Computed values

rhombohedral YAcBi$_{2}$O$_{6}$ in R3
functional: r2SCAN shifted to the HSE06 gap
index of refraction at 589 nm for light polarized perpendicular to the c-axis: 2.29
n<sub>c</sub>(589 nm): 2.27

trigonal Na<sub>3</sub>TlTe<sub>2</sub>O<sub>6</sub> in P-3, #147
functional: r2SCAN shifted to the HSE06 gap
index of refraction at 589 nm for light polarized perpendicular to the c-axis: 2.03
n<sub>c</sub>(589 nm): 1.89

Ag2CdSnSeS3 in Cm
functional: r2SCAN+rVV10 shifted to the HSE06 gap
refractive index n<sub>b</sub> at 589 nm: 2.63
refractive index at 589 nm in a direction 8° from the a axis: 2.69
n(589 nm) nearly ⊥ ab: 2.92

Bi2ScRhO6 in P21/c
functional: r2SCAN shifted to the HSE06 gap
n<sub>c</sub>(589 nm): 2.61
refractive index n<sub>b</sub> at 589 nm: 2.64
index of refraction for 589 nm light polarized perpendicular to the bc-plane: 2.66